First-principles data

Sc2NiAl [P4/mmm] / PBEsol / bulk modulus K 95 GPa
Ba2AgO2F [R-3m] / PET-OMAD-S (machine-learned potential) / bulk modulus K 49 GPa
Sr3WO6 [C2/m] / PBEsol / bulk modulus K 113 GPa
YInGa [P3m1] / PBEsol / bulk modulus K 65 GPa
Ca2SeH2 [I4/mmm] / BEEF-vdW / bulk modulus K 45 GPa
In2SbSe [P4/mmm] / HISS / bulk modulus K 62 GPa
ZnLaCoAl2 [P4/mmm] / SevenNet-l3i5 (machine-learned potential) / bulk modulus K 82 GPa
beta-BeO / r²SCAN / bulk modulus K 209 GPa [measured: BeO (P63mc): bulk modulus = 224.4 GPa (ground-state structure, not zinc-blende)]
Ag2PbSiS2Se2 [C2] / PBEsol / bulk modulus K 43 GPa
SnCoGe [F-43m] / LDA / bulk modulus K 131 GPa
Pt4Al3Ge [Pm] / PBEsol / bulk modulus K 156 GPa
MgHg2Se3 [P63mc] / PBEsol / bulk modulus K 49 GPa
Rb5AuI4 [I4/mmm] / LDA / bulk modulus K 17 GPa
Cs2Cd2SnTe4 [C2/m] / PBEsol / bulk modulus K 21 GPa
Rb4BeP2 [R-3m] / PET-MAD-S 1.6 (machine-learned potential) / bulk modulus K 17 GPa
HfNb3Ti2N6 [P3m1] / PET-OMAD-S (machine-learned potential) / bulk modulus K 270 GPa
CuTaGe [I4/mmm] / PET-OMat-S (machine-learned potential) / bulk modulus K 171 GPa
Hf2TiAl [P4/mmm] / PBEsol / bulk modulus K 116 GPa
ZrHfRu2 [P4/mmm] / PET-OMat-S (machine-learned potential) / bulk modulus K 188 GPa
ordered Ba0.5Sr2.5NiO4 [C2] / PBEsol / bulk modulus K 90 GPa
Pd5Sn [C2] / HSE06 / bulk modulus K 167 GPa
Cs2Hg3Zr2S8 [P-1] / MACE-MPA-0 (machine-learned potential) / bulk modulus K 12 GPa
Na2ZnSiS4 [I-4] / PBEsol / bulk modulus K 36 GPa
ordered In0.75Ga0.25As0.5Sb0.5 [Cm] / PET-OMat-S+D3(BJ) (machine-learned potential) / bulk modulus K 49 GPa
ZrRuRhGa [F-43m] / PET-OMat-S (machine-learned potential) / bulk modulus K 184 GPa
Y3CuAl3Sn2 [P-62m] / PBEsol / bulk modulus K 80 GPa
NaAg3TiS4 [P-43m] / MACE-MPA-0 (machine-learned potential) / bulk modulus K 28 GPa
NbB [Pnma] / PET-OMAD-S (machine-learned potential) / bulk modulus K 228 GPa
Li2TiTeO6 [R3] / MACE-MPA-0 (machine-learned potential) / bulk modulus K 73 GPa
ZnY3N [Pmmm] / PET-OMat-S (machine-learned potential) / bulk modulus K 64 GPa
MgCu4Al [F-43m] / HSE06 / bulk modulus K 104 GPa
W2MoGeC4 [P3m1] / HSE06 / bulk modulus K 238 GPa